r²SCAN run on Mg2Ir3Ga (space group #166) finished: stiffness matrix element C33 = 286.2 GPa, stiffness matrix element C44 = 57.43 GPa, ν (Hill average) = 0.353, longitudinal sound velocity vl (polycrystalline) = 4.626 km/s, transverse wave speed cT in a polycrystalline solid = 2.206 km/s, Debye temperature ΘD from the average sound velocity = 292.5 K
HSE06 run on Nb3Mo3SnGe (space group R3) finished: stiffness matrix element C33 = 348.6 GPa, stiffness matrix element C44 = 127.0 GPa, ν (Hill average) = 0.280, longitudinal sound velocity vl (polycrystalline) = 6.241 km/s, transverse wave speed cT in a polycrystalline solid = 3.450 km/s, Debye temperature ΘD from the average sound velocity = 449.6 K
rVV10 run on Sc2OS2 (space group P4/nmm) finished: stiffness matrix element C33 = 142.7 GPa, stiffness matrix element C44 = 8.85 GPa, ν (Hill average) = 0.353
PBEsol run on Hf4MoGa (space group #124) finished: stiffness matrix element C33 = 186.6 GPa, stiffness matrix element C44 = 59.17 GPa, ν (Hill average) = 0.345, longitudinal sound velocity vl (polycrystalline) = 3.921 km/s, transverse wave speed cT in a polycrystalline solid = 1.906 km/s, Debye temperature ΘD from the average sound velocity = 237.0 K
HSE06 run on Pt4Zn3Al (space group #139) finished: stiffness matrix element C33 = 262.7 GPa, stiffness matrix element C44 = 80.16 GPa, ν (Hill average) = 0.313, longitudinal sound velocity vl (polycrystalline) = 4.537 km/s, transverse wave speed cT in a polycrystalline solid = 2.369 km/s, Debye temperature ΘD from the average sound velocity = 325.4 K
PBEsol run on TiPt7 (space group #187) finished: stiffness matrix element C33 = 399.2 GPa, stiffness matrix element C44 = 49.14 GPa, ν (Hill average) = 0.374, longitudinal sound velocity vl (polycrystalline) = 4.372 km/s, transverse wave speed cT in a polycrystalline solid = 1.961 km/s, Debye temperature ΘD from the average sound velocity = 267.1 K
HSE06 run on MoCr3Al2C2 (space group #156) finished: stiffness matrix element C33 = 389.7 GPa, stiffness matrix element C44 = 167.4 GPa, ν (Hill average) = 0.210, longitudinal sound velocity vl (polycrystalline) = 8.400 km/s, transverse wave speed cT in a polycrystalline solid = 5.091 km/s, Debye temperature ΘD from the average sound velocity = 747.0 K
PBEsol run on Sc4ZnC2Pb (space group #187) finished: stiffness matrix element C33 = 125.1 GPa, stiffness matrix element C44 = 26.33 GPa, ν (Hill average) = 0.291, longitudinal sound velocity vl (polycrystalline) = 5.015 km/s, transverse wave speed cT in a polycrystalline solid = 2.723 km/s, Debye temperature ΘD from the average sound velocity = 348.1 K